[Boltzmann equation in r2SCAN] In2AsP (Pna21): ratio of coherence conductivity κc to total lattice thermal conductivity κL at 300 K (BTE with the r2SCAN functional) = 0.31 %, anisotropy factor κ_lat(max)/κ_lat(min) at T = 300 K from the BTE with the r2SCAN meta-GGA = 1.13, lattice contribution to the thermal conductivity along the least conducting axis at 300 K, calculated by solving the BTE with the r²SCAN functional = 32.93 W/(m·K), mode-averaged phonon linewidth normalized by frequency at 300 K with the r2SCAN meta-GGA = 0.9 %, r2SCAN BTE lattice thermal conductivity at 300 K, averaged over x, y and z = 35.47 W/(m·K)
[r2SCAN+U] Ge1 Mo1 O4 (No. 65): largest atomic magnetic moment = 1.06 μ_B, Js = 0.00 T, ferromagnetic stabilization energy relative to the lowest competing magnetic order = -159 meV per magnetic atom
[an optimally tuned hybrid with spin-orbit coupling] Al1 Br3 Cl6 Hg4 Tl2 (No. 1): theoretical bandgap = 5.03 eV
[r2SCAN] ScTi₂Ru₃ intermetallic (No. 164), (101̄0)-oriented surface: γ_surf = 2.65 J m-2
[r2SCAN+U] T′-La₂CuO₄ (No. 139): volumetric mass density = 6.67 g/cm3, decomposition energy (negative if stable) = -20 meV per atom; vs experimental value: La2CuO4 (Cmce): density 7.03 g/cm³ (single crystal, annealed in N2)
[r2SCAN+U] Cu4 Gd4 La4 O20 Ti1 Zr1 (No. 2): frequency of the lowest Γ-point optical mode = 50 1/cm
[r2SCAN] C54 TiSi₂ (No. 70): electrical resistivity due to phonon scattering at 300 K in the direction of highest conductivity, calculated with r²SCAN = 10.33 μΩ-cm, r2SCAN electrical resistivity anisotropy ratio (max/min) = 1.13, ρph(77 K) from Ziman's formula with r2SCAN = 0.73 μΩ-cm, r2SCAN phonon-limited TCR at 300 K = 0.424 % per K, Drude relaxation time at 300 K (r2SCAN) = 15.5 fs, r2SCAN plasma frequency = 5.32 eV; vs experimental value: plasma energy 4.2 eV (optical)
[Boltzmann equation in r2SCAN] As10 P2 Ru4 Th1 (No. 44): ratio of coherence conductivity κc to total lattice thermal conductivity κL at 300 K (BTE with the r2SCAN functional) = 3.66 %, anisotropy factor κ_lat(max)/κ_lat(min) at T = 300 K from the BTE with the r2SCAN meta-GGA = 1.21, lattice contribution to the thermal conductivity along the least conducting axis at 300 K, calculated by solving the BTE with the r²SCAN functional = 4.40 W/(m·K), mode-averaged phonon linewidth normalized by frequency at 300 K with the r2SCAN meta-GGA = 0.7 %, directionally averaged lattice contribution to the thermal conductivity at 300 K (DFT, r2SCAN) = 4.8 W/(m·K)
[r2SCAN] Cd₂AuAlS₄ (cadmium gold aluminum sulfide) (No. 121): interband spacing to the next-higher band at the electron band edge = 2.04 eV, minimum splitting between the top two valence bands near the VBM = 0.26 eV, smallest principal effective mass of holes = 1.85 mₑ, mh* along the heaviest direction = 4.18 mₑ, energy separation between the VBM and the opposite-spin valence band edge = 0.00 eV, VB1–VB2 splitting at the VBM = 0.97 eV
[r2SCAN] Ti4ON4 (I4/m), (001) surface: γ_surf = 1.30 J m-2
[r2SCAN+U] 2H-YCuO₂, temperature: 300: maximum directional κL at 300 K from the r2SCAN+U phonon Boltzmann transport equation = 29.64 W/(m·K), r2SCAN+U BTE mean phonon thermal conductivity at 300 K neglecting phonon-isotope scattering = 24.30 W/(m·K), Γ_4ph/Γ_total of heat-carrying phonons at 300 K (r2SCAN+U, BTE) = 11.2 %, MFP above which phonons contribute half of κL at 300 K from the Boltzmann transport equation with r²SCAN+U = 196.9 nm, κL along a at 300 K (BTE, r2SCAN+U) = 20.95 W/(m·K), r2SCAN+U phonon thermal conductivity in the b direction at 300 K from the Boltzmann transport equation = 20.95 W/(m·K)
[r2SCAN] Ba2 Ir2 K1 Li1 O9 (No. 194), (112̄0)-oriented surface: γ_surf = 0.64 J m-2
[r2SCAN+rVV10] GaBi (P4/nmm): ratio of the second-largest to the largest principal plasma energy = 1, solar absorptivity of a planar surface = 43 %, visible light transmittance of a film 10 nm thick = 14 %, −ε1/ε2 at 633 nm = 0.00, 633 nm reflectivity = 52 %, polarization-dependent reflectance difference (633 nm) = 1 points
[PBEsol] full-Heusler ScPd₂Sn: magnetic moment per atom = 0.00 μ_B/atom
[r2SCAN] Cs2K2CuCdSnAs (Pmma): volumetric mass density = 4.01 g/cm3, decomposition energy (negative if stable) = 44 meV per atom, cohesive energy per atom = 2.10 eV per atom
[r2SCAN] Mg3 N2 O2 V1 (No. 166): volumetric mass density = 4.13 g/cm3, decomposition energy (negative if stable) = 22 meV per atom, cohesive energy per atom = 5.20 eV per atom, electronic density of states at the Fermi level N(EF) = 0.09 per eV per atom